| Compound | Case | Functional | Remark | Total activation energy of diffusion (E_form + E_mig) in the [111̄] direction, stoichiometric crystal at 300 °C [eV] | Activation energy for diffusion perpendicular to [111̄] (formation + migration), stoichiometric crystal at 300 °C [eV] |
|---|---|---|---|---|---|
| single Si vacancy at the Si-terminated C11b-WSi₂(112) surface | most stable of the surface-atom displacements tried in the original surface cell | r2SCAN | this method missed its lab check on pure metals' adatoms; may depend on the cell's size; this form of the face wouldn't be stable in equilibrium; may not be converged with the cell's size | 1.97 | 1.23 |